Simulation summary

Lu5B3O18C3 (#143) by DFT-r2SCAN (remark: without LO-TO splitting) → maximum zone-center phonon frequency (no LO-TO splitting) 1600 cm-1
cotunnite-type barium bromochloride by r2SCAN, of the electrons alone → n_max − n_min 0.006, refractive index (RI) 1.826